{"compound": "O8Si2V3", "space_group": "P21/c", "system": "neutral Si-site vacancy, Si-rich", "method": "DFT (r2SCAN)", "energy of formation [eV]": 3.14}